Simulation summary

Crystal  Space group  System  Method  Result
CdZrF6  Cmme  -  SevenNet-0+D3(BJ) (machine-learned potential)  lowest optical phonon at the zone centre (negative if imaginary) -42.14 cm⁻¹
AgZr3C2  P63/mmc  -  PET-OMat-S (machine-learned potential)  volume 16.0 Å³ per atom
Sn3S4Se2  -  sheet  DFT-PBEsol  lattice constant a 3.699 Å; lattice constant b 19.19 Å; mean distance to the nearest neighbour 2.595 Å; height between the outermost atoms 3.272 Å
ZrPtGe2  No. 129  -  SCAN+rVV10  density of states within about 0.2 eV of the Fermi level 0.423 states/eV per atom